Q: What does r2SCAN give for CdZrN2 (P3m1, #156)?
A: The volumetric mass density is 6.921 g cm⁻³, the mean distance to the closest neighbouring atom is 2.192 angstrom, the unit cell dimension a is 3.347 angstrom, the c is 5.731 angstrom and the ⟨d⟩ from the Cd site to its 4 NNs is 2.299 angstrom.

Task: estimate the HSE06 result for Hg2Zn2SeTe3 (P-4m2, #115).
Answer: volumetric mass density 6.776 g cm⁻³, mean distance to the closest neighbouring atom 2.676 angstrom, unit cell dimension a 4.411 angstrom, c 12.51 angstrom and ⟨d⟩ from the Hg site to its 4 NNs 2.811 angstrom

Task: estimate the r2SCAN result for TiRuRhAl (F-43m, #216) (-2.4% (110) biaxial strain).
Answer: volumetric mass density 8.628 g cm⁻³, mean distance to the closest neighbouring atom 2.555 angstrom, shortest Ti–X distance (X in the first shell) 2.555 angstrom, maximum first-shell bond length around titanium 2.632 angstrom and lattice strain Δd/d_0 of the (110) planes 1.688 %

Q: What does r2SCAN+rVV10 give for Mo2Zr2S5Te3 (P3m1, #156)?
A: The volumetric mass density is 5.558 g cm⁻³, the mean distance to the closest neighbouring atom is 2.577 angstrom, the unit cell dimension a is 3.491 angstrom, the c is 25.98 angstrom and the ⟨d⟩ from the Zr site to its 6 NNs is 2.637 angstrom.